Calculated properties

Compound, Space group, Functional, Energy of formation [eV/atom]
AlEuLaO₄, "I4mm, tetragonal", r2SCAN meta-GGA, -3.4
Ni₆Fe, "R3̄, rhombohedral", r2SCAN meta-GGA, 0.0
cubic double perovskite TaAlSr₂O₆, -, r2SCAN meta-GGA, -3.4
Ga3S4, P-43m, r²SCAN+rVV10, -0.6
Pb3TiO5, P21, r²SCANh, -1.9
PtV₂C, "P6₃/mmc, hexagonal", r2SCAN meta-GGA, -0.6
TaTi₂Sb₂, "P4/mbm, tetragonal", r2SCAN meta-GGA, -0.2
Al₄B₆O₁₅, "R3, rhombohedral", r2SCAN meta-GGA, -2.9